DFT results

bare W(110), reaction Hf(MeCp)2Me2 → C14H19Hf* + H* (by C-H scission; Hf(MeCp)2Me2 = dimethylbis(methylcyclopentadienyl)hafnium) at a full inhibitor layer of acetylacetone (enol) (bound by Hacac → C5H7O2* + ½ H2; 2.7 per nm²), 1.48 nm² cell
functional: optB88-vdW//r2SCAN+rVV10
remark: not checked against measurements
transition-state energy referenced to the reactants at infinite separation: 1.39 eV
Ea from the adsorbed state: 2.24 eV
shift of the transition-state energy by the inhibitor, inhibited less uninhibited surface, each at its best site: 3.05 eV

amorphous SiO2 film surface with an areal OH density of 4.1/nm², H2O adsorbed on a full inhibitor layer of (dimethylamino)dimethyl(octyl)silane (bound by SiMe2(nOct)(NMe2) + H* → SiC10H23* + C2H7N; 2.8 per nm²), in-plane cell area 1.45 nm², pressure of the gas 10 Pa
functional: transition-state theory on HSE06-D3(BJ)//r2SCAN+rVV10
remark: r2SCAN+rVV10 missed its lab check on layers' densities and losses; one patch of a glass that a learned potential made; the reference surface relaxed to a lower form; the slab has a lower form
log10 of the equilibrium fractional coverage by the intact molecule at 250 °C, ignoring reactions: -8.3

amorphous HfO2 with 6.7 OH per nm², reaction HfCl4 → HfCl3* + Cl* at a full inhibitor layer of methanethiol (bound by MeSH + OH* → CH3S* + H2O; 3.3 per nm²), 1.19 nm² cell, gas at 10 Pa
functional: transition-state theory on r2SCAN+rVV10
remark: not checked against measurements; from a constrained structure, not a true saddle; one patch of a glass that a learned potential made; the constraint may raise the top; the product can fall back, so it assumes a further step that takes 1 s; with estimated vibrations
log10 of the net turnover frequency in s⁻¹ at 150 °C, neglecting competing reactions: -0.6
log10 of the net turnover frequency in s⁻¹ at 250 °C, neglecting competing reactions: -0.5
log10 of the net turnover frequency in s⁻¹ at 350 °C, neglecting competing reactions: -1.9

bare ruthenium(0001), HfCl4 adsorbed on a full inhibitor layer of 1,3-diisopropylimidazol-2-ylidene (bound by IiPr → C9H15N2* + ½ H2; 1.9 per nm²), A = 1.57 nm² per cell
functional: r2SCAN+rVV10
nearest-neighbour distance from the molecule's Hf to inhibitor C: 3.69 angstrom
precursor Hf height relative to the top of the undisturbed layer (highest heavy atom): 2.3 angstrom
net QTAIM (Bader) charge of the adsorbed species: -0.09 e

clean TiN(100), H2 adsorbed on a full inhibitor layer of 1-hexyne (bound by BuCCH → C6H9* + ½ H2; 5.6 per nm²), A = 1.78 nm² per cell
functional: rev-vdW-DF2//r2SCAN+rVV10
remark: r2SCAN+rVV10 missed its lab check on layers' densities and losses
adsorption energy for molecular (undissociated) adsorption, negative if favourable: -0.29 eV

bare copper(111), reaction C2F3O2* → C2F3O* + O* at a full inhibitor layer of CF3COOH (bound by CF3COOH → C2O2F3* + ½ H2; 6.1 per nm²), A = 1.48 nm² per cell
functional: transition-state theory on optB88-vdW//r2SCAN+rVV10
remark: r2SCAN+rVV10 missed its lab check on layers' densities and losses; faster ways of decomposing weren't searched; other bonds change too; the product can fall back, so it assumes a further step that takes 1 s; the products may lie far above their lowest places; with estimated vibrations
log10 of the net turnover frequency in s⁻¹ at 150 °C, neglecting competing reactions: -22.4
log10 of the net turnover frequency in s⁻¹ at 250 °C, neglecting competing reactions: -18.2
log10 of the net turnover frequency in s⁻¹ at 350 °C, neglecting competing reactions: -15.3
log10 of the net turnover frequency in s⁻¹ at 450 °C, neglecting competing reactions: -13.2